Computed values

hydroxylated bixbyite In2O3(111), OH_br density = 3.4 nm⁻² (br = bridging), reaction O-H* + InEt2(hmds) → O-InEt2* + SiMe3(NHSiMe3) (first ligand exchange; hmds = bis(trimethylsilyl)amido), 1.78 nm² surface cell by r²SCAN+rVV10 (remark: this method missed its lab check on barriers; the path ends above the lowest product, and the step's own rise may be far lower) => maximum uphill energy along the full pathway through desorption, from any state to any later one 1.89 eV
isolated Nb adatom on Rh(100) by transition-state theory on PBEsol with r²SCAN+rVV10's prefactor (remark: the same calculation in r2SCAN+rVV10 missed its lab check on barriers; the adatom is metastable, as it's lower once it enters or rearranges the surface) => per-path rate constant for hopping in the lowest-barrier direction at 25 °C 6.8e-07 s⁻¹, per-path rate constant for hopping in the lowest-barrier direction at 100 °C 0.0036 s⁻¹, per-path rate constant for hopping in the lowest-barrier direction at 250 °C 63 s⁻¹, per-path rate constant for hopping in the lowest-barrier direction at 400 °C 14000 s⁻¹
VN in P-6m2, chlorine diffusing interstitially, ground state Cl_N with the N atom pushed out, slow direction lying in (001) by PBEsol + harmonic transition-state theory on rescaled r²SCAN geometries and vibrations (remark: not checked against measurements; the lowest interstitial has a host atom off its site, which may take a high barrier to reach; in the undisturbed crystal it would dissolve less, bind to vacancies much more strongly and perhaps move faster; the small cell strains the interstitial, raising its energy; the small cell strains the saddle, raising its energy; one saddle of the network is mostly a move of host atoms, with an assumed prefactor; a lower path may have been missed; most of the impurity would be trapped at vacancies, so a measured diffusivity would be lower) => log₁₀ D (D in m²/s) at 100 °C -74.5, log₁₀ D (D in m²/s) at 400 °C -44.2, log₁₀ D (D in m²/s) at 800 °C -30.2, apparent activation energy of the diffusion coefficient at 400 °C 5.03 eV, common logarithm of the diffusion frequency factor D₀ in m²/s at 400 °C -6.5
Pca2₁ Hf0.5Zr0.5O2 with 6.25% Ba on cation sites, compensated by vacancies on 3.12% of O sites, 0% biaxial strain relative to the polar phase's (111) plane, lowest-energy orientation for this phase, one Hf15Zr15Ba2O62 SQS cell by r2SCAN (remark: not checked against measurements) => relative energy with respect to the ferroelectric Pca2_1 film 0.0 meV per formula unit